Task: estimate the r2SCAN result for Hf in Cmcm.
Answer: reflectance at 450 nm 52 %, reflectance at 550 nm 57 %, reflectance at 633 nm 56 % and reflectance at 650 nm 56 %

Task: estimate the r2SCAN result for B₂CaNiRu in I4̄m2, no. 119.
Answer: reflectance at 450 nm 37 %, reflectance at 550 nm 44 %, reflectance at 633 nm 46 % and reflectance at 650 nm 46 %